Computed values

HISS predicts that the (001) surface of Ti8In (I4/mmm) (5.9 Å film) has a vacuum work function of 3.69 eV.
r2SCAN meta-GGA predicts that Ag2HgO4 (I4_1/a) has a conduction-band effective mass of 2.18 m_0.
HSE06 hybrid DFT predicts that the (100) surface of NbNi8 (I4/mmm) (7.5 Å film) has a calculated band gap of 0.00 eV.
r²SCAN+D3(BJ)-ATM+SOC predicts that N at the C position in C3Mo2W (P-62m) (substitution level 1/18) has a D(E) averaged from about 0.4 eV below to about 0.4 eV above E_F of 0.165 states/eV per atom.
GGA-PBEsol predicts that ordered Ga0.75Al0.25P0.5Sb0.5 (11-20) (R3m) (slab thickness = 10.2 Å) has an E_surf of 0.55 J/m².
r2SCAN meta-GGA gives MgO4Os (P2/c) a calculated band gap of 0.00 eV.
r2SCAN meta-GGA predicts that Ga at the Ge position (site 1 of 3) in ordered SrSi0.25Ge0.75 (Pmm2) (substitution level 1/12) has a ΔE_sub of 0.16 eV.
vdW-DF-cx gives a neutral vacant Ti site (next to 6 Si, 2 Ti and 4 W) in MoSi4TiW2 (Pmm2) (32-atom cell, μ_i = μ_i(pure element)) (remark: doubtful: it includes the strain energy of another functional's geometry) a defect formation enthalpy ΔH_f of 2.35 eV.